DFT results

r2SCAN meta-GGA run on amorphous In-Ga-Zn-O (In:Ga:Zn = 1:2:1), O atom (bonded to 1 In, 1 Ga and 1 Zn; 3.20 Å from the defect) at an O vacancy holding one H (charge +1; as H on metal; the missing O was bonded to 1 In and 2 Ga; nearest metals Ga at 1.9 Å, In at 2.1 Å, Ga at 2.4 Å, Zn at 2.8 Å and In at 3.6 Å) (remark: not checked against measurements; a learned potential made the glass; without the cell's charged background, about 0.2 eV higher per unit of positive charge; with the core hole its sign may differ) finished: initial-state O 1s binding-energy shift (relative to its element's mean in the defect-free film) = 0.51 eV, initial-state O 1s binding-energy shift (relative to the same atom without the defect) = 0.29 eV
r2SCAN meta-GGA run on amorphous In-Ga-Zn-O (In:Ga:Zn = 2:1:3), O atom (bonded to 1 In, 1 Ga and 1 Zn; 1.89 Å from the defect) at interstitial H (charge +1; as a hydroxyl; nearest metals Zn at 2.4 Å, Zn at 2.5 Å, Zn at 2.6 Å, Ga at 2.9 Å and Zn at 3.2 Å) (remark: not checked against measurements; a learned potential made the glass; includes a lasting rearrangement of the glass; without the cell's charged background, about 0.2 eV higher per unit of positive charge; with the core hole its sign may differ) finished: initial-state O 1s binding-energy shift (relative to its element's mean in the defect-free film) = 0.26 eV, initial-state O 1s binding-energy shift (relative to the same atom without the defect) = 0.21 eV
r2SCAN meta-GGA run on amorphous indium gallium oxide with an atomic In:Ga ratio of 2:1, O atom (bonded to 4 In; 3.98 Å from the defect) at an O vacancy (charge 0; the missing O was bonded to 4 In; nearest metals In at 1.8 Å, In at 1.9 Å, In at 2.4 Å, In at 2.5 Å and Ga at 3.5 Å) (remark: not checked against measurements; a learned potential made the glass; with the core hole its sign may differ) finished: initial-state O 1s binding-energy shift (relative to its element's mean in the defect-free film) = 0.20 eV, initial-state O 1s binding-energy shift (relative to the same atom without the defect) = 0.01 eV
r2SCAN meta-GGA run on amorphous In-Zn oxide (In:Zn = 1:3), O atom (bonded to 1 In and 3 Zn; 2.87 Å from the defect) at an O vacancy holding one H (charge +1; as H on metal; the missing O was bonded to 4 Zn; nearest metals Zn at 1.9 Å, Zn at 2.0 Å, Zn at 2.1 Å, Zn at 2.7 Å and Zn at 3.4 Å) (remark: not checked against measurements; a learned potential made the glass; without the cell's charged background, about 0.2 eV higher per unit of positive charge; with the core hole its sign may differ) finished: initial-state O 1s binding-energy shift (relative to its element's mean in the defect-free film) = 0.19 eV, initial-state O 1s binding-energy shift (relative to the same atom without the defect) = 0.19 eV
r2SCAN meta-GGA run on amorphous In-Ga-Zn oxide (In:Ga:Zn = 1:1:4), O atom (bonded to 1 In, 2 Ga and 1 Zn; 2.58 Å from the defect) at interstitial H (charge +1; as a hydroxyl; nearest metals Zn at 2.4 Å, Ga at 2.4 Å, Zn at 2.6 Å, In at 2.7 Å and Ga at 2.8 Å) (remark: not checked against measurements; a learned potential made the glass; includes a lasting rearrangement of the glass; without the cell's charged background, about 0.2 eV higher per unit of positive charge; with the core hole its sign may differ) finished: initial-state O 1s binding-energy shift (relative to its element's mean in the defect-free film) = 0.61 eV, initial-state O 1s binding-energy shift (relative to the same atom without the defect) = 0.01 eV
r2SCAN meta-GGA run on amorphous In-Ga-Zn-O (In:Ga:Zn = 3:2:1), O atom (bonded to 2 In and 1 Ga; 3.28 Å from the defect) at interstitial H (charge -1; as a hydroxyl; nearest metals Ga at 2.5 Å, In at 2.7 Å, In at 2.9 Å, In at 2.9 Å and In at 3.0 Å) (remark: not checked against measurements; a learned potential made the glass; it may ionize in a larger cell; metals trap two of the electrons, and in HSE06 such forms are almost never as stable as charge +1; includes a lasting rearrangement of the glass; without the cell's charged background, about 0.2 eV higher per unit of positive charge; with the core hole its sign may differ) finished: initial-state O 1s binding-energy shift (relative to its element's mean in the defect-free film) = -0.35 eV, initial-state O 1s binding-energy shift (relative to the same atom without the defect) = -0.27 eV
r2SCAN meta-GGA run on amorphous In-Ga-Zn-O (In:Ga:Zn = 2:3:1), O atom (bonded to 1 In and 2 Ga; 2.75 Å from the defect) at an O vacancy holding one H (charge -1; as H on metal; the missing O was bonded to 2 In, 1 Ga and 1 Zn; nearest metals In at 1.7 Å, Zn at 2.2 Å, Ga at 2.3 Å, In at 3.1 Å and Ga at 3.4 Å) (remark: not checked against measurements; a learned potential made the glass; it may ionize in a larger cell; metals trap two of the electrons, and in HSE06 such forms are almost never as stable as charge +1; without the cell's charged background, about 0.2 eV higher per unit of positive charge; with the core hole its sign may differ) finished: initial-state O 1s binding-energy shift (relative to its element's mean in the defect-free film) = -0.19 eV, initial-state O 1s binding-energy shift (relative to the same atom without the defect) = 0.33 eV
r2SCAN meta-GGA run on amorphous gallium zinc oxide with an atomic Ga:Zn ratio of 5:1, O atom (bonded to 3 Ga; 2.61 Å from the defect) at interstitial H (charge -1; as H on metal; nearest metals Ga at 1.5 Å, Zn at 2.1 Å, Ga at 2.5 Å, Ga at 2.8 Å and Ga at 2.9 Å) (remark: not checked against measurements; a learned potential made the glass; usually not the lowest form at this charge; without the cell's charged background, about 0.2 eV higher per unit of positive charge; with the core hole its sign may differ) finished: initial-state O 1s binding-energy shift (relative to its element's mean in the defect-free film) = -0.06 eV, initial-state O 1s binding-energy shift (relative to the same atom without the defect) = 0.11 eV
r2SCAN meta-GGA run on amorphous indium zinc oxide with an atomic In:Zn ratio of 1:2, O atom (bonded to 2 In and 2 Zn; 2.81 Å from the defect) at an O vacancy with one H 3.9 Å away (charge -1; as H on metal; the missing O was bonded to 1 In and 3 Zn; the metals nearest to the vacant site are In at 1.7 Å, Zn at 1.8 Å, In at 2.4 Å, In at 2.5 Å and Zn at 3.2 Å) (remark: not checked against measurements; a learned potential made the glass; it may ionize in a larger cell; metals trap two of the electrons, and in HSE06 such forms are almost never as stable as charge +1; includes a lasting rearrangement of the glass; without the cell's charged background, about 0.2 eV higher per unit of positive charge; with the core hole its sign may differ) finished: initial-state O 1s binding-energy shift (relative to its element's mean in the defect-free film) = 0.11 eV, initial-state O 1s binding-energy shift (relative to the same atom without the defect) = 0.06 eV
r2SCAN meta-GGA run on amorphous Ga-Zn oxide (Ga:Zn = 1:1), O atom (bonded to 1 Ga and 2 Zn; 3.31 Å from the defect) at interstitial H (charge +1; as a hydroxyl; nearest metals Zn at 2.5 Å, Ga at 2.5 Å, Zn at 2.5 Å, Zn at 2.6 Å and Ga at 2.8 Å) (remark: not checked against measurements; a learned potential made the glass; includes a lasting rearrangement of the glass; without the cell's charged background, about 0.2 eV higher per unit of positive charge; with the core hole its sign may differ) finished: initial-state O 1s binding-energy shift (relative to its element's mean in the defect-free film) = -0.57 eV, initial-state O 1s binding-energy shift (relative to the same atom without the defect) = 0.04 eV
r2SCAN meta-GGA run on amorphous gallium zinc oxide with an atomic Ga:Zn ratio of 2:1, O atom (bonded to 2 Ga and 1 Zn; to 2 Ga and 2 Zn without the defect; 2.86 Å from the defect) at an O vacancy (charge +2; the missing O was bonded to 2 Ga and 1 Zn; nearest metals Ga at 2.0 Å, Ga at 2.3 Å, Zn at 2.5 Å, Ga at 3.1 Å and Ga at 3.4 Å) (remark: not checked against measurements; a learned potential made the glass; includes a lasting rearrangement of the glass; without the cell's charged background, about 0.2 eV higher per unit of positive charge; with the core hole its sign may differ) finished: initial-state O 1s binding-energy shift (relative to its element's mean in the defect-free film) = -0.22 eV, initial-state O 1s binding-energy shift (relative to the same atom without the defect) = 0.21 eV
r2SCAN meta-GGA run on amorphous indium zinc oxide with an atomic In:Zn ratio of 1:5, O atom (bonded to 4 Zn; 3.56 Å from the defect) at an O vacancy (charge 0; the missing O was bonded to 2 In and 2 Zn; nearest metals In at 1.5 Å, Zn at 2.0 Å, In at 2.5 Å, Zn at 2.5 Å and Zn at 3.3 Å) (remark: not checked against measurements; a learned potential made the glass; includes a lasting rearrangement of the glass; with the core hole its sign may differ) finished: initial-state O 1s binding-energy shift (relative to its element's mean in the defect-free film) = -0.56 eV, initial-state O 1s binding-energy shift (relative to the same atom without the defect) = 0.03 eV